Simulation summary

amorphous ternary oxide containing indium and zinc in a mole ratio of 2 to 1, O atom (neighbours Zn at 1.92 Å (which has 4 O), Zn at 1.93 Å (4 O), Zn at 1.95 Å (4 O), Zn at 1.99 Å (4 O)), defect-free, quenched sample 3, 1 eV broadening, energy scale calibrated to ZnO's measured peak by r2SCAN with half a core hole (remark: not checked against measurements; a learned potential made the glass) => cross-section at the top of the only O K-edge NEXAFS peak 1.48 Mb